LaRhAl₄ (Cmcm) / r2SCAN / reflectance (450 nm): 52 % / reflectance (550 nm): 58 % / reflectance (633 nm): 59 % / reflectance (650 nm): 59 %
Rb₃Ca₂RhO₆ (C2/m) / r2SCAN / site moments (Rh): 0.98 μB
Mn₂Pd₅Pt (Pbam) / r2SCAN / plasma frequency: 5.47 eV / rms Fermi velocity: 4.44 ×10⁵ m/s / resistivity times mean free path: 8.89 ×10⁻¹⁶ Ω m² / lowest plasma frequency: 5.40 eV / highest plasma frequency: 5.53 eV / resistivity times mean free path along best axis: 8.55 ×10⁻¹⁶ Ω m²
Li₂Ca₂Ta₃O₁₀ (I4/mmm) / r2SCAN / elastic constant (C11): 349 GPa / elastic constant (C12): 97.6 GPa / elastic constant (C13): 68.8 GPa / elastic constant (C33): 133 GPa / elastic constant (C44): 65.7 GPa / elastic constant (C66): 69.0 GPa
KNa₂CuBr₄ (Cmcm) / HSE06 / calculated least direct gap: 3.92 eV / calculated band gap with spin-orbit coupling: 3.90 eV
YPd₆Cu₅ (Cmmm) / r2SCAN / electrons per atom (filled shells, Y 4d): 2.1 / band centre from the Fermi level (filled shells, Y 4d): -3.02 eV / electrons per atom (filled shells, Pd 4d): 9.4 / band centre from the Fermi level (filled shells, Pd 4d): -2.76 eV / electrons per atom (filled shells, Cu 3d): 9.8 / band centre from the Fermi level (filled shells, Cu 3d): -2.21 eV
Y6MgSi2S14 (P3) / r2SCAN / r2SCAN gap without the coupling: 2.53 eV; vs expt.: Y6MgSi2S14 (hexagonal, P63): band gap = 2.26 eV
Pa₆NCl₁₅ (Im3̄m) / r2SCAN+rVV10 / magnetisation: 0.081 T